First-principles data

Task: estimate the r2SCAN on HSE06 geometries result for the O–N complex (O_C–N_C) in C [Fd3̄m] (charge 0, spin 1/2, about Cs symmetry, nucleus: C with 4 C at 1.47 to 1.55 Å, 1.47 Å from the atom with the most spin, mean of 2 alike).
Answer: Voronoi spin population of the atom -0.008 electrons

Task: estimate the r2SCAN on HSE06 geometries result for Fe on Hf's site in HfZrO4 [Pc] (polar orthorhombic phase, Hf and Zr in alternate (001) planes, charge +1, spin 5/2, about C1 symmetry, nucleus: Hf with 7 O at 2.02 to 2.29 Å, 4.07 Å from the atom with the most spin) (remark: a lower, rearranged state exists).
Answer: Voronoi spin population of the atom -0.011 electrons